Computed values

formula  space group  case  functional  remark  result
LaKO₂  R3̄m  -  r²SCANh  -  magnetization M 0.00 μB/atom
NiLi₂O₂F  C2/m  -  r²SCAN+U  -  largest site-resolved magnetic moment 0.97 μ_B; volume magnetization μ0M 0.00 T; energy advantage of parallel spin alignment over the best alternative arrangement -6 meV per magnetic atom
chalcopyrite CdGeP2  I-42d  temperature: 300, bands: hse06, carriers: holes, doping: 19  r²SCAN's bands fitted to HSE06's (with spin-orbit coupling)  -  Eg used (HSE06+SOC) 1.68 eV
Bi₄GeSe₄  P3̄m1  -  r²SCAN+D4  only rough, in a semimetal  principal plasma energy ratio ħω_p,mid/ħω_p,max 1
AlCdAgTe₃ (011)  C222₁  -  r²SCAN  -  γ_surf 0.31 J/m2
Ba4FeIrO8  Cmmm  -  r²SCAN  -  formation energy from the elements -2.32 eV/atom
In₃LaS₆  P2₁/m  -  r²SCAN+rVV10  -  magnetization M 0.00 μB/atom
TmVO4  I41/amd  -  PBEsol  -  bulk modulus B 149 GPa
IrSbTe (210)  P2₁3  -  r²SCAN  -  γ_surf 1.32 J/m2
LiSiB (0001)  P6₃mc  -  r²SCAN+rVV10  may be polar  γ_surf 1.79 J/m2
Ni₂PuGe₂  P4/nmm  -  r²SCAN  -  formation energy from the elements -0.60 eV/atom
iron phosphate-II  -  -  r²SCAN+U, with HSE06's ε∞  -  highest Γ-point phonon frequency including LO–TO splitting 1192 cm⁻¹; static birefringence 0.515